Simulation summary

Compound  Space group  Case  Functional  Remark  Result
amorphous Ta3N5  -  reaction Ta-N + H2 → Ta-H + H-N of one molecule with one Ta-N bond, at one 2.15 Å bond picked as typical, with the attacked Ta bonded to 6 N, and the leaving N to 4 Ta at angles of 77°, 103° and 163° to the bond  r2SCAN on r2SCAN+rVV10 geometries  the same calculation in r2SCAN+rVV10 missed its lab check on reaction energies; a learned potential made the glass; the search is unsure in glasses with a metal; the attacked bond doesn't fully break  overall reaction energy from the free gas molecule and guest-free glass to the product (negative if downhill) 0.80 eV
Pmc21 MgZnO2 doped with 1.3×10^21 cm^-3 Sb on Mg sites (6.25% substitution)  -  ordered alloy, periodic neutral dopants, undoped r2SCAN lattice parameters, site sym. m, w/o SOC  DFT-r2SCAN  the same calculation in HSE06 missed its lab check; another form is close in energy, and other methods may prefer it  optical band gap widening of the undoped host with the same number of electrons in the rigid-band model 1.109 eV; rigid-band electron optical effective mass of the undoped host at equal carrier density 0.506 mₑ; unscreened ħω_p (undoped host, rigid bands, same electron concentration) 1.90 eV
BCl2CH3 + Al(CH3)3 → BCl(CH3)2 + Al(CH3)2Cl (gas-phase ligand exchange)  -  -  transition-state theory with Eckart tunneling on r2SCAN-D4//ωB97X-D3(BJ)  not checked against measurements; overstated, as the saddle lies below the reactants  log₁₀ of the rate coefficient in cm³ molecule⁻¹ s⁻¹ at 100 °C in the high-pressure limit -14.1; log₁₀ of the rate coefficient in cm³ molecule⁻¹ s⁻¹ at 200 °C in the high-pressure limit -14.2; log₁₀ of the rate coefficient in cm³ molecule⁻¹ s⁻¹ at 300 °C in the high-pressure limit -14.3; log₁₀ of the rate coefficient in cm³ molecule⁻¹ s⁻¹ at 400 °C in the high-pressure limit -14.3
hexagonal Pd2Si  P-62m  Hf on the Pd site (Hf_Pd), lowest-energy inequivalent site  DFT-r2SCAN  -  Bader charge on Hf 1.80 e; Hf magnetic moment 0 Bohr magnetons; trace of the relaxation volume tensor 6.5 Å3; d_min(Hf-Pd) 2.78 Å; d_min(Hf-Si) 2.81 Å
MeOH adsorbed on AlN(10-10), with one OH on each top Al and one H on each top N  -  associative (non-dissociative) adsorption at 1.08 nm⁻²  rev-vdW-DF2//r2SCAN+rVV10  not checked against measurements; the surface is metastable, as it has a lower form  adsorption energy E_ads (negative = exothermic) -0.63 eV
alpha-quartz SiO2  -  K-Ga pair (K_i–Ga_Si), charge +1, spin 1/2, about C1 symmetry, nucleus: K with 8 O at 2.42 to 3.07 Å, part of the defect, 3.27 Å from the atom with the most spin  PBEsol on HSE06 geometries  HSE06, which gave the structure, may spread the hole too far  ³⁹K nuclear quadrupole coupling constant (NQCC), eQV_zz/h -5.38 MHz; Voronoi spin population of the atom -0.001 electrons
clean GaAs(001) β2(2×4)  -  neutral Si atom on As's site, lateral cell area of 2.55 nm²  r2SCAN+rVV10  a carrier lies partly on the slab's underside  mean Si–host bond length ⟨d⟩ at a site in the outermost atomic layer 2.40 Å; mean length of the Si atom's bonds to the host (in the third atomic layer (a fourfold site)) 2.41 Å; mean length of the Si atom's bonds to the host (in the third atomic layer (a threefold site next to one anion)) 2.41 Å; fifth-layer mean Si–host bond length 2.40 Å; mean length of the Si atom's bonds to the host (in the seventh atomic layer) 2.37 Å
Si(110) with one H on every top Si atom and 9.6 per nm² of further H added  -  recoil ejection of SiH3 from the surface, 1.25 nm² cell, 0 K, one simulation of a 8.292 eV kick along the outward normal to the whole SiH3 unit, which is anchored by 1 Si-Si bond and whose Si sits 2.44 Å below the top atom  r2SCAN molecular dynamics  -  sum of the sphere-projected local magnetic moments on the SiH3 at 118.01 fs 0.28 Bohr magnetons; sum of the sphere-projected local magnetic moments on the SiH3 at 131.8 fs 0.30 Bohr magnetons
dissociation of aqueous [Pt(C6H5N3)(H2O)3]²⁺ into [Pt(C6H5N3)(OH)(H2O)2]⁺ and H⁺  -  ligand, in any protonation state: benzotriazole  ωB97M-V/SMD//B3LYP-D4 with 12 explicit outer waters plus a DLPNO-CCSD(T) correction found without them  the same calculation in ωB97M-V/SMD missed its lab check; the method's mean absolute error on like measurements is 1.9 log units  pKa value at 25 °C 4.0
amorphous indium gallium zinc oxide with an atomic ratio of In:Ga:Zn = 1:1:2  -  O atom (bonded to 4 In; 3.23 Å from the defect) at an O vacancy holding two H (charge +2; as one H on metal and a hydroxyl; the missing O was bonded to 1 Ga and 2 Zn; nearest metals Ga at 1.9 Å, Zn at 2.0 Å, Zn at 2.5 Å, Ga at 3.3 Å and Zn at 3.4 Å)  HSE06 on r2SCAN geometries  such values missed their lab check; a learned potential made the glass  electric quadrupole coupling constant C_Q of the O-17 nucleus -3.86 MHz
tetragonal In  I4/mmm  bct structure, shear on the (011) plane in the [11-1] direction, remaining stresses relaxed to zero  DFT-r2SCAN  in r2SCAN the structure is unstable, or nearly so, even before it's strained  separation of the neighboring indium atoms pulled apart most when sheared to 0% strain 3.227 Å; separation of the neighboring indium atoms pulled apart most when sheared to 1.4% strain 3.241 Å; separation of the neighboring indium atoms pulled apart most when sheared to 2.4% strain 3.254 Å; separation of the neighboring indium atoms pulled apart most when sheared to 3% strain 3.262 Å; separation of the neighboring indium atoms pulled apart most when sheared to 3.5% strain 3.270 Å; separation of the neighboring indium atoms pulled apart most when sheared to 3.9% strain 3.274 Å
gas-phase reaction of Co(CH2CHCH2)(CO)2 with CH4 giving the oxidative-addition product CoH(CH2CHCH2)(CH3)(CO)2  -  -  CCSD(T)//ωB97X-D3(BJ)  the same calculation in ωB97M-V missed its lab check on transition metals' reaction enthalpies; a large T1 diagnostic; a species has a lower, rearranged form; the path may end in a higher isomer of the product  enthalpy of reaction at 298 K 94.7 kJ mol⁻¹
[Hf(C4H2O4)(OH)2(H2O)5] in aqueous solution  -  dodecahedral, singlet, ligand bound by 1 carboxyl O; ligand, in any protonation state: maleate  B3LYP-D4/C-PCM with no outer waters  -  largest harmonic vibrational wave number ν̃ 3831 cm⁻¹
hydroxylated (001) surface of anatase TiO2 with 4.7 terminal OH groups per nm²  -  C atom (bonded to 3 H and N; 2.0 Å above the adsorbate-free surface's top heavy atom; one of 2 alike) of intact adsorbed HfCp(NMe2)3, adsorbed at a surface density of 0.78 × 10¹⁴ per cm²  PBEsol ΔSCF on r2SCAN+rVV10 geometries  its lab check passed, but had no case like this; the real surface's full reconstruction is left out; at best metastable, as a reacted form is lower  C 1s core ionization energy (relative to the vacuum level of the surface with no adsorbate, calibrated using one experimental peak) 290.22 eV
bare cubic TaN(100), distorted  -  F atom (bonded to Ta of the surface) of reacted CH3F (split into CH3 (on Ta) and F (on Ta)), coverage 0.65 per nm²  r2SCAN on r2SCAN+rVV10 geometries  the thin slab distorts; the surface is metastable, as it has a lower form; other products may be lower  Bader effective charge of fluorine in the ground state -0.69 e; final-state Bader charge of F, including the core-hole charge 0.00 e; screening electrons gained by the adsorbate with the core hole (Bader count, which overstates charge transfer) 0.35
2H-WS2  P63/mmc  Cl on S's site next to interstitial H, 2H polytype, at the measured lattice, charge 0, Cs symmetry, local vibrational mode: the 5th highest of 6, mostly of atoms other than the defect's H, in a phonon gap  DFT-r2SCAN  its lab check passed, but had no case like this  harmonic LVM isotope shift, ³⁷Cl substituted for ³⁵Cl at one Cl 1.85 Å from the defect's H -5.7 cm⁻¹